{"compound": "triclinic GaAlAs₂", "space_group": "P1, #1", "system": "V_Al[0] (site 3 of 3), 24-atom supercell", "method": "MS2", "remark": "doubtful", "net magnetic moment of the simulation cell (spin only) [μ_B]": 1.081}